DFT results

transition state of the gas-phase reaction HfCpCl3 + cyclo[CH2SiH2CH2SiH2] → Hf(CH2SiH2CH2SiH2(cyclo[CHCHCHCHCH]))Cl3, singlet path; second reactant: a molecular model of a carbosilane ring of two Si; surface modeled: a low-k organosilicate by ωB97X-D3(BJ) (remark: another of the model's groups binds in the highest saddle, which may lie too low) => Hf-Si Mayer bond order (additional bond between the two reactants) 0.34, C-Si distance (additional bond between the two reactants) 2.62 Å, C-Si Mayer bond order (additional bond between the two reactants) 0.23, total Hirshfeld charge on the first reactant's atoms -0.10 e